DFT results

formula	symmetry	case	functional	result
Bi4CaO9	P2/c	-	DFT (r2SCAN)	energy separation to the next conduction band at the CBM 0.32 eV; minimum energy spacing between the highest and second-highest valence bands near the band edge 0.00 eV; lowest hole effective mass in any crystal direction 1.78 m_0; maximum eigenvalue of the hole effective-mass tensor 6.93 m_0; energy separation between the VBM and the opposite-spin valence band edge 0.00 eV; VB1–VB2 splitting at the VBM 0.03 eV
Al2Pd5Gd(100) slab	I4/mmm	-	DFT (r2SCAN)	surface energy 1.6 J/m²
Ce2SrBaO6	P2_1/m	-	HSE06, with r2SCAN's spin-orbit correction	computed photodiode E_g 3.95 eV
Zn5Se4S	I-4	temperature: 300, grain: 20	Boltzmann equation in r2SCAN	r2SCAN BTE lattice thermal conductivity at 300 K, averaged over x, y and z 16.53 W/(m K); r2SCAN BTE phonon thermal conductivity κ_ph in the direction of poorest heat conduction at 300 K 15.69 W/(m K); max-to-min anisotropy ratio of the phonon thermal conductivity at 300 K from r²SCAN BTE calculations 1.08; mean fractional phonon linewidth at T = 300 K from r²SCAN Boltzmann transport calculations 1.15 %; coherence fraction κ_C/(κ_P + κ_C) at 300 K from r2SCAN BTE calculations 0.98 %; r2SCAN orientationally averaged lattice thermal conductivity κ_lat for 20 nm grains at 300 K 2.99 W/(m K)